F1 Li1 O4 Si1 Sr2 [P21/m] by DFT (r2SCAN) -> number of electrons in occupied 3p states per Si atom 0.9, normalized first moment of the occupied Si 3p projected density of states about the VBM -3.40 eV, number of electrons in occupied 2p states per O atom 5.3, normalized first moment of the occupied O 2p projected density of states about the VBM -1.87 eV, number of electrons in occupied 2p states per F atom 5.8, normalized first moment of the occupied F 2p projected density of states about the VBM -3.23 eV
Br9 Cu2 Ni1 Tl3 [P-3m1] by r²SCAN+U+rVV10 -> Vzz(Cu) 0.09 ×10²¹ V/m², quadrupole asymmetry parameter for copper 0.00, absolute value of eQV_zz/h at the copper nucleus 0.485 MHz, highest pure quadrupole resonance frequency of copper 0.243 MHz, Vzz(Ni) 0.01 ×10²¹ V/m²
Hf1 Rb3 Se8 Y3 [R-3m] by r²SCAN+rVV10 -> energy above hull (E_hull) 7 meV atom⁻¹, E_coh 4.86 eV per atom, ρ_calc 4.74 g/cm³, formation enthalpy with spin-orbit coupling -1.935 eV per atom
BaRu3O9 [P21/m] by DFT (r2SCAN) -> mean Bader effective charge QB of Ba 1.65 e, mean Bader effective charge QB of Ru 2.20 e, mean Bader effective charge QB of O -0.92 e